Computed values

Compound; Space group; System; Method; Remark; ΔEf [eV]
NiHfO3; R-3; neutral Ni vacancy, 40-atom cell, from the pure elements; r2SCAN; doubtful: it includes the strain energy of another functional's geometry; 4.23